formula  system  method  remark  stable charge state q at EF = EV (4H-SiC) [e]  stable charge state at the CBM of 4H-SiC [e]
Si vacancy with N in place of C beside it near the interface of nitrided SiO2 on the polar faces of 4H-SiC  3.2 Å into the 4H-SiC from interface 1, the Si face, (0001), of 4H-SiC against nitrided SiO2  DFT-r2SCAN  one site in one model; shallow levels aren't counted; the defect moves or rebonds away from this site; includes a wider rearrangement of the stack; its rebonding leaves an atom further out short of a bond; a broken-symmetry spin state  3  -3